Calculated properties

We ran RPBE//rev-vdW-DF2 on the Cl-transfer step from adsorbed Al(CH3)3Cl to the Mo(111) surface, Al(CH3)3Cl* → Al(CH3)3* + Cl* (remark: no saddle, as the path falls straight to the products) and found that its top of the proposed energy profile, referenced to the adsorbed reactant is 0.20 eV.